* Mn2AgAu6 (space group C2/m, no. 12): DFT (r2SCAN) N(E_F) including spin-orbit coupling 0.30 per eV per atom